Compound  Space group  System  Theory  Remark  Formation enthalpy [eV/atom]
WTi3  #63  -  DFT (PBEsol)  -  0.0
Ca4H3F5  #6  -  SevenNet-l3i5+D3(BJ) (machine-learned potential)  -  -2.7
InZnNO  #26  -  SevenNet-l3i5 (machine-learned potential)  -  -0.7
PbSnGa2Pt2Ba2Ge2  #5  -  optB88-vdW  doubtful: it includes the strain energy of another functional's geometry  -0.7
InAuPd  #166  -  MS-B86bl  doubtful: it includes the strain energy of another functional's geometry  -0.3
Ga4Co3  #166  -  r2SCAN+rVV10  -  -0.2
CdSn2TeS2  #63  -  r2SCAN meta-GGA  -  -0.4
HT-TiPtGe  Pnma  -  HSE06 hybrid DFT  doubtful: it includes the strain energy of another functional's geometry  -0.9
Cu3Ag4Co  #156  -  MACE-MPA-0 (machine-learned potential)  -  0.2
MnCsF4  #85  -  r2SCAN meta-GGA  -  -3.0
SnZrHf2S8  #6  -  PET-OMAD-S+D3(BJ) (machine-learned potential)  -  -1.4
Sc3AsS2  #164  -  PET-MAD-S 1.6 (machine-learned potential)  -  -2.0
RuCo2Ni3Cu2  C2/m  -  r2SCAN meta-GGA  -  0.1
Sc4TeSe5  #5  -  OFR2  doubtful: it includes the strain energy of another functional's geometry  -1.7
Al8Ga2P4Sb5As  #5  -  HSE06 hybrid DFT  -  -0.4
Hg2Cs2Br2ICl3  #6  -  DFT-LDA  doubtful: it includes the strain energy of another functional's geometry  -1.3
Au3MnTi4  #123  -  PET-OMat-S (machine-learned potential)  -  -0.4
MoNbS3Se  #8  atomically thin sheet, number of layers: 1  r2SCAN+D3(BJ)  doubtful: it includes the strain energy of another functional's geometry  -1.0
In3Te  R-3m  -  r2SCAN+SOC  -  -0.2
Ca2AlGaAs2O2  Cm  -  r2SCAN+D3(BJ)  doubtful: it includes the strain energy of another functional's geometry  -2.0
Y5CuTe4  I4/m  -  DFT (PBEsol)  -  -1.1
AlGa4N3P2  #5  -  vdW-DF3-opt2  doubtful: it includes the strain energy of another functional's geometry  -0.5
Ga3InAs2Sb2  #35  -  rev-vdW-DF2  doubtful: it includes the strain energy of another functional's geometry  -0.1
Ti2Nb3Ru5  C2/m  -  optB88-vdW  doubtful: it includes the strain energy of another functional's geometry  -0.4